Ba₃Fe₂WO₉ (#186), calculated at 600 K
functional: r2SCAN+U
phonon frequency below which 50% of the heat is carried for a grain size of 100 nm: 55 cm^-1
phonon frequency below which 90% of the heat is carried for a grain size of 100 nm: 199 cm^-1

Na3Ca3InP4 (P63mc), at 300 K
functional: DFT-r2SCAN
phonon frequency below which 50% of the heat is carried for a grain size of 100 nm: 42 cm^-1
phonon frequency below which 90% of the heat is carried for a grain size of 100 nm: 194 cm^-1